CaPt2Ga2 (I4/mmm, no. 139) / r2SCAN / main component Vzz of the EFG tensor at Ca: -1.50 ×10²¹ V/m² / calcium electric field gradient (EFG) asymmetry parameter: 0.00 / magnitude of e²qQ/h at the Ca site: 1.48 MHz / highest zero-field quadrupole resonance frequency of the Ca nuclei: 0.318 MHz / main component Vzz of the EFG tensor at Ga: -1.64 ×10²¹ V/m² / gallium electric field gradient (EFG) asymmetry parameter: 0.00
Cs2NpF8 (I4/mmm, no. 139) / r²SCAN+U / main component Vzz of the EFG tensor at Cs: 3.58 ×10²¹ V/m² / cesium electric field gradient (EFG) asymmetry parameter: 0.00 / magnitude of e²qQ/h at the Cs site: 0.297 MHz / highest zero-field quadrupole resonance frequency of the Cs nuclei: 0.064 MHz / main component Vzz of the EFG tensor at F: 9.87 ×10²¹ V/m² / fluorine electric field gradient (EFG) asymmetry parameter: 0.08